formula & symmetry & system & functional & result \\
\hline
Tl2ZrS3 & P21/m & at 300 K & r2SCAN+rVV10 & v$_{median}$ of heat carriers along the axis of smallest κ 1.1 km s⁻¹; median lifetime of the phonons responsible for heat conduction along the hardest heat-flow direction 14 ps \\
monoclinic AlScCaSiO$_6$ & C2, no. 5 & - & DFT-r2SCAN & Ca RMS displacement per axis at 298 K 0.086 Å; Sc RMS displacement per axis at 298 K 0.065 Å; Al RMS displacement per axis at 298 K 0.065 Å; Si RMS displacement per axis at 298 K 0.061 Å; O RMS displacement per axis at 298 K 0.079 Å \\
hexagonal K$_2$GeF$_6$ & P6$_3$mc, no. 186 & - & DFT-r2SCAN & static dielectric constant κ 5.9 \\
rhombohedral ReTm$_6$O$_{12}$ & R$\bar{3}$, no. 148 & - & DFT-r2SCAN & rms vibrational amplitude of thulium in the c direction at 298 K 0.065 Å; square root of the mean-square displacement (MSD) of Tm along an axis normal to c at 298 K 0.068 Å; rms vibrational amplitude of rhenium in the c direction at 298 K 0.055 Å; square root of the mean-square displacement (MSD) of Re along an axis normal to c at 298 K 0.055 Å; rms vibrational amplitude of oxygen in the c direction at 298 K 0.075 Å; square root of the mean-square displacement (MSD) of O along an axis normal to c at 298 K 0.084 Å \\